Computed values

We ran DFT-PBEsol on GaN, layered hexagonal, buckling suppressed by constraint, Sc dopant on 16.7% of cation sites (Ga₄₀Sc₈N₄₈ SQS supercell, one configuration, coherent with wurtzite (0001) at 0% biaxial strain) (remark: not checked against measurements) and found that its cell length a is 3.238 Å and its lattice constant c is 4.951 Å.
When Br atom adsorbed on an otherwise clean α-Al₂O₃(0001) slab (adsorbate loading of 0.73 per nm²) is calculated with r2SCAN+rVV10, the closest bonding distance of adsorbate Br to surface Al is 2.31 Å.